Simulation summary

At the r2SCAN+rVV10 level, the reaction Si-O + HCl → Si-Cl + H-O of one molecule with one Si-O bond in regular-density glassy SiO$_2$ (structure created by bond switching) (at one 1.63 Å Si–O bond picked for a low product, with the attacked Si bonded to 4 O, and the leaving O to 2 Si at 130° to the bond, with the molecule next to it before reaction) (remark: the glass is a bond-switching model) shows a d(Si–O) between the attacked and leaving atoms of 1.63 Å, a d(Si–Cl) between the attacked atom and the Cl from the molecule of 3.74 Å, a distance d(Cl–H) between the molecule's Cl and the H being transferred of 1.30 Å and a leaving O–transferred H separation of 4.04 Å.
According to DFT (r2SCAN), the P-4m2 phase of InAlP$_2$ in which beryllium substitutes for 12.5% of the indium atoms (1.4×10²¹ dopants per cm³) (ordered alloy supercell, periodic charge-neutral doping, pristine r2SCAN lattice constants, SOC not included) (remark: not checked against measurements) has a VBM position above E$_F$ in the charged, jellium-compensated undoped cell with the same hole count of 0.294 eV.
According to r2SCAN+rVV10 on rescaled r2SCAN geometries, F bound to the Al vacancy in Ti$_2$AlC in P6$_3$/mmc, No. 194 (F coordinated by 3 Ti, vacancy formation energy included, F referenced to F$_2$ gas and removed Al to elemental Al) (remark: not checked against measurements) has an E$_{sol}$ (no ZPE) of -1.95 eV and a zero-point-corrected dissolution energy (zero-point term from r²SCAN) of -1.93 eV.
At the DFT (r2SCAN) level, the N-Y pair (N$_\text{O}$–Y$_\text{Al}$) in alpha-Al$_2$O$_3$ (defect charge of +1) (remark: such values missed their lab check) shows an O 1s binding energy shift relative to defect-free bulk in the initial-state approximation (single atom 3.9 Å from the defect centre) of 0.59 eV, an initial-state O 1s core-level binding-energy shift relative to the perfect crystal (single atom 4.1 Å from the defect center, lower value of the 2 inequivalent sites at that distance) of 0.52 eV, an O 1s BE shift vs. defect-free bulk in the initial-state approximation (single atom 4.1 Å from the defect centre, higher-valued of 2 environments at this distance) of 0.84 eV and an O 1s binding energy shift relative to defect-free bulk in the initial-state approximation (single atom 5.0 Å from the defect centre) of 0.57 eV.
According to r2SCAN+rVV10, a Br atom (bonded to Ti, and to 2 Ru of the surface; Br-Ti 2.61 Å, Br-surface Ru 2.60 to 2.75 Å) of intact adsorbed TiBr4 on Ru(0001), with a quarter layer of O in hcp hollows (2×2) (coverage 0.99 per nm²) (remark: partly dissociated, with a bond stretched by over 18%; at best metastable, as a reacted form is lower; a bond of the surface opens) has a height relative to the topmost heavy atom of the surface before adsorption of 1.1 Å.
At the hybrid DFT (HSE06) level, Sr replacing In (Sr$_\text{In}$) in bixbyite In$_2$O$_3$ (at the 8a Wyckoff position with 6 O nearest neighbours, average distance 2.18 Å) (remark: the host's gap may be too narrow; not checked against measurements) shows a (-/+) CTL above the VBM of 0.90 eV and a (-/+) CTL below the CBM of 1.70 eV.
At the r2SCAN ΔSCF on r2SCAN+rVV10 geometries level, a surface Al atom (bonded to 9 Al, and to Cl of the adsorbate; 0.2 Å above the adsorbate-free surface's top heavy atom) beside the adsorbed product of the step AlCl3 → AlCl2* + Cl* on uncovered (111) face of aluminum (adsorbate coverage of 0.91 per nm²) (remark: its lab check passed, but had no case like this; the product may have lower forms) shows an E$_B$(Al 2p3/2) (E$_F$ = 0, calibrated to one experimental line) of 73.06 eV, an E$_B$(Al 2p3/2) − E$_B$(substrate Al 2p3/2) of 0.41 eV, an initial-state term of ΔE$_B$(Al 2p3/2) relative to the substrate line of 0.46 eV and a final-state contribution to the Al 2p3/2 core-level shift relative to the substrate peak of -0.05 eV.
At the ωB97X-D3(BJ) level, the reactant complex of the gas-phase protolysis Ti(N(CH3)2)2Cl2 + HCOOH → Ti(N(CH3)2)2(HCOO)Cl + HCl (2S+1 = 1) shows an entropy minus the summed entropies of the isolated reactants, all at 1 bar and 298 K of -171.1 J/(mol K) and a Hirshfeld group charge Q of the atoms originating from the first reactant of -0.09 e.
At the hybrid DFT (HSE06) level, an As vacancy with added F near the interface of Al2O3 on In-terminated InAs(001) (2.0 Å into the InAs from interface 1, the upper cation-terminated (001) face of InAs against Al2O3) (remark: one site in one model) shows a total spin magnetization in charge state 0 of 0.00 Bohr magnetons, a F–In bond length, the shortest bond of the F atom, in charge state 0 of 2.073 Å and an IAO charge of the F atom, charge state 0 of -0.57 e.
At the r2SCAN on r2SCAN+rVV10 geometries level, a V atom (in C6H14O3V; bonded to 3 O, and to 2 O of the surface) of the adsorbed product of the step O-H* + VO(OiPr)3 → O-VO(OiPr)2* + iPrOH on hydroxylated monoclinic HfO2(-111), with 2.3 terminal OH and 2.3 bridging OH per nm² (coverage 0.76 per nm²) (remark: the product may have lower forms) shows a Bader atomic charge q(V) in the electronic ground state of 2.21 e.
At the optB86b-vdW on r2SCAN geometries level, Mn replacing Al (Mn$_\text{Al}$) in Ti$_2$AlN in P6$_3$/mmc, No. 194 shows a Mn magnetic moment of 3.05 Bohr magnetons.
According to finite-field PBEsol, those unreacted Ge-H bonds that were held in place (9 per cell) around the step SiH2Cl2(g) → SiHCl2* + H* (at two bonded surface atoms (bare Ge and bare Ge)) on otherwise H-terminated Ge(110) (simulation cell of 1.4 nm²) (remark: not checked against measurements; the product may have lower forms; each bond is taken as a local mode) has an integrated molar absorption coefficient summed over their IR stretching bands (after the step, field normal to the surface) of 97 km/mol.
According to DFT (r2SCAN), He bound to the N vacancy in MoN in Pnma, No. 62 (He coordination: 4 Mo + 3 N) has a Bader charge on He of -0.12 e and a QTAIM atomic basin volume of He of 3.8 Å³.
At the LAK on r2SCAN geometries level, α-Ga2O3 (R-3c) with In on 1.56% of the Ga sites (6.5×10²⁰ cm⁻³) (periodic array of neutral dopants, at the undoped r2SCAN lattice, no spin-orbit coupling) (remark: not checked against measurements) shows a number of free carriers per dopant atom in the host bands of 0.00.
According to rev-vdW-DF2, the CF$_2$C(O)CHC(CF$_3$)O* → CF$_3$C(O)CHC(CF)O* + F* step on the (101) face of Al/Cu-terminated θ-CuAl$_2$ (remark: the saddle has no imaginary mode on a rigid slab) has a r(C···F) of the scissile bond in the transition structure of 1.57 Å, a net Bader charge of the adsorbate at the transition state of -3.00 e and a ZPE difference between transition state and initial state of -0.08 eV.
According to r2SCAN+rVV10 on r2SCAN geometries, an interstitial Sr atom in phosphosilicate glass with P/Si ratio 1/8 (defect charge +2, ensemble average over cells) (remark: not checked against measurements; the glass is a bond-switching model) has an activation barrier for moving 10 Å from the ground-state site of 1.97 eV.
At the r2SCAN+rVV10//rev-vdW-DF2 level, the decomposition of SiH$_3$CH$_3$* to CH$_3$* + SiH$_3$* on the (100) face of CoSi terminated by both cobalt and silicon and carrying 20.5 Co adatoms per square nanometer (A = 1.17 nm²) (remark: the same calculation in rev-vdW-DF2 missed its lab check on clean surfaces' barriers; the energy of spin polarization is rev-vdW-DF2's; the path may rise further; only an estimate, as no saddle converged; the slab's lower magnetic state isn't used; further bonds break past the saddle) shows a transition-state energy relative to the gas-phase reactant of -2.08 eV.
According to hybrid DFT (HSE06), a substitutional Tc atom (Tc$_\text{C}$) in cubic diamond (C) (charge 0, spin 1/2, about D2d symmetry, nucleus: C with 4 C at 1.52 to 1.54 Å, 5.06 Å from the atom with the most spin, mean of 4 alike) has a principal ¹³C hyperfine coupling constant of smallest magnitude of 1.66 MHz, an A(¹³C) principal value (second largest in magnitude) of 1.73 MHz, a ¹³C hyperfine principal value A$_{zz}$ (largest in magnitude) of 2.37 MHz and a core contribution to A$_{iso}$(¹³C) of -0.07 MHz.
At the HSE06 on r2SCAN geometries level, crystalline BAs (F-43m) containing 3.12 Si_B impurities per hundred B sites (1.1×10²¹ cm⁻³) (regularly spaced neutral dopants, constrained to the pristine r2SCAN cell, no SO coupling) (remark: this method missed its lab check) shows a calculated dopant-induced band-gap change ΔE$_g$ between host-derived band edges of -0.090 eV.
At the hybrid DFT (HSE06) level, the Sc-Ti pair (Sc$_\text{Al}$–Ti$_\text{Al}$) in wurtzite AlN (charge 0, spin 1/2, about Cs symmetry, nucleus: N with 2 Al at 1.85 Å, 1 Sc at 2.03 Å and 1 Ti at 2.03 Å, 2.03 Å from the atom with the most spin) shows a ¹⁴N isotropic hyperfine coupling constant of -3.16 MHz, a ¹⁴N anisotropic hyperfine constant b (A∥ = a + 2b) of 1.50 MHz, a ¹⁴N nuclear quadrupole coupling constant of -1.08 MHz, an EFG asymmetry parameter η of 0.47, a spin-up minus spin-down electron count in the atom's Voronoi cell of 0.032 electrons and a N$_s$↑ − N$_s$↓ in the atom's PAW sphere of -0.001 electrons.
According to LC-ωPBE-D3(BJ)/SMD//B3LYP-D4 with no outer waters, the aqueous conversion of [As(C2H3O2)2(OH)] (trigonal pyramidal, singlet, ligand bound by 2 carboxyl O) to [As(C2H3O2)2(OH)(H2O)] (seesaw, singlet, ligand bound by 2 carboxyl O) (balanced by liquid water; ligand, in any protonation state: acetate) (remark: not checked against measurements) has a standard Gibbs energy change at 25 °C of 27.3 kJ/mol.
At the DFT (r2SCAN) level, an O atom (bonded to 3 Ga; 2.79 Å from the defect) at an O vacancy (charge +2; the missing O was bonded to 3 Ga; nearest metals Ga at 1.8 Å, Ga at 2.5 Å, Ga at 2.5 Å, Ga at 2.5 Å and Ga at 3.1 Å) in a-Ga$_2$O$_3$ (remark: not checked against measurements; a learned potential made the glass; includes a lasting rearrangement of the glass; without the cell's charged background, about 0.2 eV higher per unit of positive charge; with the core hole its sign may differ) shows an O 1s XPS binding energy shift (initial-state approximation) referenced to the mean of all O sites in the defect-free film of 0.49 eV and an initial-state ΔBE(O 1s) vs. the same atom without the defect of 0.35 eV.
According to DFT (r2SCAN), C-site O in the core of the 90° C-core Shockley partial in SiC in F$\bar{4}$3m, No. 216 (Burgers vector 1/6⟨112⟩, line along ⟨110⟩, glide plane (111), core structure: glide set, with the double-period reconstruction, one defect per 12.3 Å of line) (remark: this method missed its lab check in Si) has a binding energy to the dislocation (positive = attractive) at a Fermi level 0.52 eV above the VBM of 1.51 eV and a binding energy to the dislocation (positive = attractive) at a Fermi level 1.72 eV above the VBM of 3.59 eV.
According to hybrid DFT (HSE06), Re replacing Al (Re$_\text{Al}$) in InAl$_7$N$_8$ in Cm, No. 8 (chemically ordered alloy, 4b site, 4 N neighbors, mean bond length 1.90 Å) has a lowest stable charge state of -1 e.
At the r2SCAN+rVV10 on rev-vdW-DF2 geometries level, an ordered monolayer of the amine C10H6F17N (R-NH2 → RNH2*, R = 1H,1H,2H,2H-perfluorodecyl) on bare Ti(0001) (2.69 molecules per nm², 1 per cell) (remark: not checked against measurements; r2SCAN+rVV10's magnetism here may be an artefact; without spin, though the layer may be magnetic) shows a SAM formation energy per molecule vs the unfunctionalized surface and gas-phase precursor (negative if exothermic) of -2.19 eV.
At the harmonic transition-state theory on rev-vdW-DF2 level, Rh(acac)3* -> Rh(CH$_3$C(O)CHC(CH$_2$)O)(acac)2* + H* on Rh(211), Si precoverage 4.5 per nm² (1.78 nm² cell, acac: acetylacetonate) (remark: this method missed its lab check on clean surfaces' barriers; may be too fast, as any rise to the separated fragments isn't counted) shows a log₁₀ of the forward rate constant k$_f$ (s⁻¹) at 200 °C of 8.5, a log₁₀ of the forward rate constant k$_f$ (s⁻¹) at 300 °C of 9.3, a log₁₀ of the forward rate constant k$_f$ (s⁻¹) at 400 °C of 9.8 and a log10 γ at 300 °C, γ = reaction probability per gas-surface collision of 0.0.
According to DFT (r2SCAN), an O atom (bonded to 3 In and 1 Zn; to 2 In and 2 Zn without the defect; 2.19 Å from the defect) at an O vacancy (charge +2; the missing O was bonded to 2 In and 2 Zn; nearest metals In at 2.1 Å, Zn at 2.2 Å, In at 2.6 Å, Zn at 2.8 Å and In at 3.4 Å) in amorphous In-Ga-Zn oxide (In:Ga:Zn = 5:1:3) (remark: such values missed their lab check; a learned potential made the glass) has a NQCC C_Q for ¹⁷O of 2.20 MHz and an EFG asymmetry parameter η of 0.40.
According to RPBE on r2SCAN geometries, W migration by the vacancy mechanism in Ru2Al3 in I4/mmm (on Ru's site, paired with a vacancy of Ru) (remark: not checked against measurements; an upper bound; activation energies built on it missed their lab check) has a migration energy in the (001) plane of 3.05 eV, an upper bound on the 3D migration barrier of 6.34 eV and an E$_{saddle}$,max (solute hops) − E$_{min}$ (solute–vacancy pair) of 2.49 eV.
According to r2SCAN+rVV10 on rescaled rev-vdW-DF2 geometries, Pd in place of one Ta atom 1.3 Å below the Al-terminated Al3Ta(110) surface (remark: the same calculation in rev-vdW-DF2 missed its lab check on pure metals) has a substitution energy of Pd for Ta relative to bulk Pd and bulk Ta of 0.31 eV and a ΔE$_{seg}$ (this site minus the equivalent site at 4.0 Å depth) of 0.03 eV.
According to LAK on r2SCAN geometries, an In atom (with a share of the trapped electrons; neighbours O at 2.13, 2.15 and 2.23 Å; nearest metal In at 2.89 Å; 2.62 Å from the defect) at interstitial H (charge -1; as a hydroxyl; nearest metals In at 2.6 Å, In at 2.7 Å, In at 2.7 Å, In at 2.7 Å and In at 2.7 Å) in amorphous phase of In-Ga-Zn-O with 4:1:1 cation stoichiometry (remark: such values missed their lab check, which had only other elements; a learned potential made the glass; the structure isn't a minimum in HSE06; it may ionize in a larger cell; metals trap two of the electrons, and in HSE06 such forms are almost never as stable as charge +1) has a ¹¹⁵In nuclear quadrupole coupling constant (C_Q) of -201 MHz and an EFG asymmetry parameter η of 0.68.
At the DFT (r2SCAN) level, diffusion of the Cd$_\text{Zn}$-V$_\text{Zn}$ complex in wurtzite ZnO (path: the lowest for long-range travel, charge -2) (remark: a rival form or path lies close; not checked against measurements) shows an energy barrier to migration with the cell volume changed hydrostatically by -1.5% of 1.089 eV, an energy barrier to migration with the cell volume changed hydrostatically by +1.5% of 1.090 eV, a migration barrier E$_m$ (ε$_{biaxial}$ = -2%, (001) plane) of 1.069 eV, a migration barrier E$_m$ (ε$_{biaxial}$ = +2%, (001) plane) of 1.083 eV, a minimum hopping barrier among orientations at ε = -1% under uniaxial stress σ ∥ [100] of 1.085 eV and a minimum hopping barrier among orientations at ε = +1% under uniaxial stress σ ∥ [100] of 1.082 eV.
At the DFT (PBEsol) level, Y/F co-doped BaTiO$_3$ perovskite (1 Y replacing Ti and 1 F replacing O per 8 f.u.) (most favorable arrangement found, cell and ions relaxed, space group P1, pseudo-cubic axes with a ≤ b ≤ c, monodomain fixed-strain response at 0 K) (remark: the same calculation in r2SCAN+rVV10 missed its lab check; the cell is polar, so this may be a frozen ferroelectric's response) shows a large-signal permittivity along a over ±1 MV/cm of 44.1, a P$_{ind}$ at 1 MV/cm along the more polarizable of +a and −a of 4.48 μC cm⁻² and a W$_{st}$ (1 MV/cm, E ∥ a, softer sense) of 2.49 J/cm³.